Computed values

formula & system & method & remark & Mo 4d share of the orbital emptied by vertical ionization [%] & O 2p share of the orbital emptied by vertical ionization [%] & C 2p share of the orbital emptied by vertical ionization [%] & root-mean-square radius of the orbital emptied by vertical ionization [Å] \\
\hline
gaseous Mo(CO)2(NH3) & name: amminedicarbonylmolybdenum & ωB97M-V//ωB97X-D3(BJ) & a ground state's spin is unsure & 79 & 11 & 8 & 1.6 \\
gaseous Mo(C2H4)(CO)3 & name: tricarbonyl(ethylene)molybdenum & ωB97M-V//ωB97X-D3(BJ) & - & 67 & 17 & 13 & 1.7 \\